crystal  space group  case  theory  remark  result
HoH₂Br  R-3m  -  r²SCAN+rVV10  -  V/N 15.2 Å3/atom
cesium potassium zinc oxide Cs₂K₄Zn₂O₅  C2/m  -  DFT-r2SCAN  -  Bader partial charge averaged over Cs sites 0.78 e; Bader partial charge averaged over K sites 0.80 e; Bader partial charge averaged over Zn sites 1.06 e; Bader partial charge averaged over O sites -1.38 e
CuMnIO₆  P4₂nm  -  DFT-r2SCAN  -  m_h* (ab plane) 2.9 m0; m*_h,∥c 10 m0
RbKGeSe₂S  C2/m  -  r²SCAN+rVV10  -  energy separation between the two highest valence bands 0.06 eV
strontium calcium technetium oxide SrCaTc₂O₈  I-4  -  DFT-r2SCAN  -  m_h* (ab plane) 5.0 m0
Ba₆BiSb₂P  P2₁/c  -  r²SCAN+rVV10  -  calculated V(∂E_g^dir/∂V) -0.04 eV; bulk modulus under hydrostatic loading 23.9 GPa
Na2(IO3)(OH)  Pmn21  -  DFT-r2SCAN  -  E_above_hull 40 meV atom⁻¹; cohesive energy E_c 3.27 eV per atom; D_calc 3.71 g/cm3; ΔH_f (incl. SOC) -1.127 eV per atom
ScHf₂Zr₈ intermetallic  P-1  -  DFT-r2SCAN  -  EFG tensor eigenvalue V_zz for Sc -1.67 ×10²¹ V/m²; EFG asymmetry (Sc) 0.88; magnitude of the Sc quadrupole coupling constant 8.90 MHz; maximum scandium nuclear quadrupole resonance (NQR) frequency 1.75 MHz; EFG tensor eigenvalue V_zz for Hf -8.40 ×10²¹ V/m²; EFG asymmetry (Hf) 0.51
RhPd₅Zn₆ intermetallic  Cmmm  -  DFT-r2SCAN  -  compression modulus 166 GPa
FeCu₃Al₄ intermetallic  P4/mmm  -  DFT-r2SCAN  metallic, and in good metals electrons carry most of the heat  B/G 1.87; longitudinal wave speed c_L 6.32 km/s; speed of sound (transverse waves) 3.53 km/s; average speed of sound 3.93 km/s; Debye temperature 503 K; κ_min 1.4 W/m-K
Heusler LiRh₂Si  -  -  DFT-r2SCAN  -  R(450 nm) 48 %; R(550 nm) 49 %; R(633 nm) 51 %; R(650 nm) 51 %
cesium plutonium sulfide Cs₂PuS₃  P2₁/m  -  r²SCAN+rVV10  -  VB effective density of states at 300 K 5.7e+19 cm^-3; splitting between the top valence band and the next same-spin band 0.00 eV; depth of the opposite-spin valence-band top below the VBM 0.53 eV
Fe4NiIrSi2  P-4m2  -  DFT-r2SCAN  -  total magnetic moment per atom 1.34 μB per atom
cesium potassium tantalum telluride CsK₂TaTe₄  I-42m  -  r²SCAN+rVV10  -  E_above_hull 35 meV atom⁻¹; cohesive energy E_c 3.56 eV per atom; D_calc 4.59 g/cm3; ΔH_f (incl. SOC) -0.940 eV per atom
magnesium aluminum phosphide Mg₁₆Al₁₂P  R3m  -  DFT-r2SCAN  -  calculated energy band gap 0.00 eV
Al4SnO7  Pmn21  -  r²SCAN shifted to the HSE06 gap  -  n_∞ 1.73; high-frequency dielectric constant 3.01; n at 589 nm 1.77; long-wavelength birefringence 0.042; optical anisotropy Δn (589 nm) 0.050; Abbe number V_d 32
Ti₅B₂Sb  I4/mcm  -  DFT-r2SCAN  -  Bader partial charge averaged over Ti sites 1.15 e; Bader partial charge averaged over B sites -1.86 e; Bader partial charge averaged over Sb sites -2.04 e
palladium gallium antimonide Pd₆GaSb₂  P-62m  -  DFT-r2SCAN  -  unscreened Drude ħω_p 3.84 eV; minimum unscreened ħω_p over polarizations 3.76 eV; lowest plasmon energy 14.53 eV; plasmonic quality factor −ε_1/ε_2 at 633 nm 0.04; solar-weighted absorptance of an optically thick sample 41 %; visible light transmission (VLT) through a 10 nm film 20 %
Sc₂IrCuGa₄ intermetallic  Amm2  193Ir Mössbauer effect  DFT-r2SCAN  -  Ir Mössbauer shift δ (w.r.t. Ir metal) 0.29 mm/s
Sr2Ir(OH)8  P21/c  -  DFT-r2SCAN  -  E_above_hull 0.0 meV atom⁻¹; cohesive energy E_c 4.27 eV per atom; D_calc 4.63 g/cm3; ΔH_f (incl. SOC) -1.537 eV per atom
Sc2Rh5Ge  Pbam  -  DFT-r2SCAN  -  Sc 3d contribution to N(E_F) in states per eV per Sc atom 0.21; Rh 4d contribution to N(E_F) in states per eV per Rh atom 0.66; Ge 4s contribution to N(E_F) in states per eV per Ge atom 0.018; Ge 4p contribution to N(E_F) in states per eV per Ge atom 0.26
Cs2NaNiBr6  P-3m1  -  r²SCAN+U+rVV10  -  Ni 3d contribution to N(E_F) in states per eV per Ni atom 0.20; Br 4p contribution to N(E_F) in states per eV per Br atom 0.36
ScAuZn intermetallic  P-62m  -  DFT-r2SCAN  -  volume-normalised absorption cross-section of a small spherical particle in water over 400–700 nm 19 μm²/μm³; volume-normalised absorption cross-section of a small spherical particle in water over 700–1350 nm 5.4 μm²/μm³
Sr₂Mg₂Zn₁₅ intermetallic  R-3m  -  DFT-r2SCAN  -  unscreened plasma frequency 4.71 eV; root-mean-square Fermi velocity 6.51 ×10⁵ m/s; figure of merit ρ_0λ 15.6 ×10⁻¹⁶ Ω m²; min. plasma freq. 4.46 eV; highest plasma frequency ω_p in any direction 4.82 eV; product of resistivity and electron mean free path along the most favourable axis 15.1 ×10⁻¹⁶ Ω m²
Y4PtGe8  Pmm2  -  DFT-r2SCAN  -  first-neighbor distance r(Pt–Ge) 2.43 Å; shortest Ge–Ge bond length 2.51 Å; first-neighbor distance r(Y–Ge) 2.98 Å
C₁₂H₁₉N₃O₃  P2₁  -  r²SCAN+rVV10  -  electron band mass 6.40 m0
cesium mercury bromide CsHg₃Br₇  C2/m  -  r²SCAN + SOC  -  spin splitting of the valence band 0.00 meV; valence-band spin-splitting coefficient α 0.00 eV Å; conduction-band spin splitting 0.00 meV; conduction-band spin-splitting coefficient α 0.00 eV Å
LaAgSn₂ intermetallic  Cmcm  -  DFT-r2SCAN  -  product of resistivity and electron mean free path along the least favourable axis 26.6 ×10⁻¹⁶ Ω m²
ScZr₂Cu₃Al₃ intermetallic  Amm2  -  DFT-r2SCAN  -  V/N 16.5 Å3/atom
Zr4Ni3Pd  Pmm2  -  DFT-r2SCAN  -  unscreened plasma frequency 3.39 eV; root-mean-square Fermi velocity 3.89 ×10⁵ m/s; figure of merit ρ_0λ 17.5 ×10⁻¹⁶ Ω m²; min. plasma freq. 3.04 eV; highest plasma frequency ω_p in any direction 3.89 eV; product of resistivity and electron mean free path along the most favourable axis 13.2 ×10⁻¹⁶ Ω m²
CaLa₆Mg₅ intermetallic  Cmmm  -  DFT-r2SCAN  -  elastic constant C11 69.0 GPa; elastic constant C12 1.2 GPa; elastic constant C13 25.9 GPa; elastic constant C22 66.1 GPa; elastic constant C23 27.7 GPa; elastic constant C33 39.6 GPa
SiC₆N₄H₈F₆  Cmmm  -  r²SCAN+rVV10  -  3p-projected electron count per Si site in the occupied bands 0.6; occupied Si 3p band center relative to the valence band maximum -5.94 eV; 2p-projected electron count per C site in the occupied bands 2.8; occupied C 2p band center relative to the valence band maximum -5.37 eV; 2p-projected electron count per N site in the occupied bands 3.4; occupied N 2p band center relative to the valence band maximum -6.93 eV